Calculated properties

Ba2SrIn (P4mm), neutral C interstitial, 32-atom cell; PBEsol; N(E) within ~0.4 eV of E<sub>F</sub> 1.121 states/eV per atom
trigonal BaSrCu<sub>2</sub>Si<sub>2</sub> (11-20) (P-3m1, No. 164), 6.1 Å thick; PBEsol; surface formation energy 1.0 J m-2
tetragonal Na<sub>2</sub>LiPSe<sub>4</sub> (100) (I-4, No. 82), 10.7 Å thick; PBEsol; electron affinity χ 3.9 eV
hexagonal Hf<sub>3</sub>Ti<sub>2</sub>Ge<sub>3</sub> (P6<sub>3</sub>/mcm, No. 193), Sn<sub>Ge</sub>, 1-in-12 replacement; r2SCAN+SOC; N(E) within ~0.4 eV of E<sub>F</sub> 0.537 states/eV per atom
hcp Au (P63/mmc), (11-20) surface, 4.3 Å film; r²SCAN; mean nearest-neighbor separation 2.784 Å; film thickness (nucleus to nucleus) 2.775 Å; minimum nearest-neighbour distance 2.775 Å
cubic CrIr<sub>3</sub> (Pm-3m, No. 221); PBEsol+SOC; N(E) within ~0.4 eV of E<sub>F</sub> 0.804 states/eV per atom; maximum spin magnetic moment on a single atom 1.677 μ_B; maximum on-site orbital magnetic moment (absolute value) 0.053 μ_B
Ga7P4Sb3 (Cm), neutral Sb vacancy (site 2 of 3), 42-atom cell; HSE06 (remark: doubtful); total magnetic moment per cell 1 μ_B
tetragonal CuAl<sub>5</sub> (101) (P4/mmm, No. 123), 13.6 Å thick; vdW-DF3-opt2 (remark: doubtful); N(E) within ~0.2 eV of E<sub>F</sub> 0.341 states/eV per atom
tetragonal copper indium telluride (I-42d, No. 122), Co<sub>Cu</sub>, 1-in-8 replacement; DD-RSH-CAM (remark: doubtful); total magnetic moment per cell 4 μ_B
tetragonal In<sub>2</sub>GaPSb<sub>2</sub> (100) (I-4m2, No. 119), 4.4 Å thick; HSE06; valence band maximum below the vacuum level 5.1 eV
monoclinic Ti<sub>4</sub>RuNi<sub>3</sub>Si<sub>4</sub> (Pm, No. 6), neutral Si<sub>Ti</sub> (site 2 of 4), 24-atom supercell, elemental reference states; HSE06 (remark: doubtful: it includes the strain energy of another functional's geometry); E<sub>form</sub> 2.5 eV
trigonal LiLaAg<sub>2</sub>P<sub>2</sub> (10-10) (P-3m1, No. 164), 3.7 Å thick; PET-OMAD-S (machine-learned potential); surface formation energy 1.2 J m-2
monoclinic MgLi<sub>2</sub>SiSe<sub>2</sub>S<sub>2</sub> (C2, No. 5); PET-OMat-S (machine-learned potential); formation energy per atom -1.1 eV atom⁻¹
TiNb2Mo (Fm-3m), (110) surface, 4.5 Å film; optB88-vdW; work function 4.5 eV
tetragonal YRu<sub>2</sub>Ge<sub>2</sub> (I4/mmm, No. 139); r²SCAN; N(E) within ~0.2 eV of E<sub>F</sub> 0.476 states/eV per atom
hexagonal SnGe<sub>2</sub>C (P-6m2, No. 187), neutral V<sub>Ge</sub> (next to 4 Ge), 32-atom supercell, elemental reference states; PBEsol; E<sub>form</sub> 1.0 eV
tetragonal AgBSe<sub>2</sub> (I-42d, No. 122); PBEsol (remark: without LO-TO splitting); highest optical phonon frequency at Γ 579 cm^-1
beta-cristobalite silica (I-42d, No. 122), Ir<sub>Si</sub>, 1-in-16 replacement; PBEsol (remark: doubtful); maximum spin magnetic moment on a single atom 1.363 μ_B
monoclinic Ga<sub>4</sub>SeS<sub>3</sub> (C2/m, No. 12); r2SCAN+D3(BJ)-ATM; hole eff. mass (directional harmonic avg.) 0.444 m0
rhombohedral CaBi<sub>2</sub>O<sub>4</sub> (R-3m, No. 166), free-standing 2D crystal, 2 ML; HSE06; computed smallest direct gap 3.743 eV
Mg2Pd8Zn (Cmmm), In substituting for Mg, 1 in 6; OFR2 (remark: doubtful: it includes the strain energy of another functional's geometry); substitution energy E<sub>sub</sub> 0.0 eV
hexagonal BaCuSn (P6<sub>3</sub>/mmc, No. 194), neutral Sn<sub>i</sub>, supercell size: 24 atoms; r²SCAN (remark: doubtful: a label or description may not fit the structure that was computed); maximum host-atom displacement 2.563 Å
monoclinic Nb<sub>2</sub>Se (100) (C2/m, No. 12), 13.9 Å thick; PBEsol; N(E) within ~0.2 eV of E<sub>F</sub> 0.528 states/eV per atom
triclinic In<sub>2</sub>AlAsSb<sub>2</sub> (P1, No. 1); PBEsol (remark: doubtful); 589 nm refractive index 4.031